Computed values

PBE run on S2Se4Sn3, 2D sheet, -2% in-plane uniaxial strain perpendicular to the shortest lattice vector finished: electron effective mass = 0.35 m0
PBE run on Al5In2P7 [R3m, #160] finished: electron effective mass = 0.36 m0
PW91 run on CdGe2O6Zn [R3, #146] finished: electron effective mass = 0.21 m0
PBEsol run on AlGaInP3 [Imm2, #44] finished: electron effective mass = 0.12 m0
r2SCAN run on BGaO2S [Ima2, #46], [010]–[001] shear strain: +1.2% finished: electron effective mass = 0.37 m0
PBE run on GeMg2N4Sn [Pc, #7], (100) biaxial strain, ε = +0.75% finished: electron effective mass = 0.19 m0
LDA run on Al2GaInN6Sc2 [C2, #5] finished: electron effective mass = 0.71 m0
RPBE run on O8Si3Sn [C2, #5] finished: electron effective mass = 0.79 m0
rev-vdW-DF2 run on CdSnO2 [P4mm], at 1 GPa finished: electron effective mass = 0.36 m0
MS2 run on CdMgO8W2 [P2, #3], +2.4% [001] uniaxial strain finished: electron effective mass = 2.78 m0
revPBE run on C2SiTi [P3m1, #156] finished: electron effective mass = 0.26 m0
PW91 run on Ba2ZrTiO6 [P4/mmm], at 8 GPa (remark: doubtful) finished: electron effective mass = 0.68 m0